Na2BeGeS4 (I-4, tetragonal); r2SCAN; effective mass of electrons in the (001) plane: 3.9 m_0; electron effective mass along c: 1.1 m_0
Y3ZrIr4 intermetallic (P4/mmm, tetragonal); r2SCAN; theoretical band-gap energy: 0.0 eV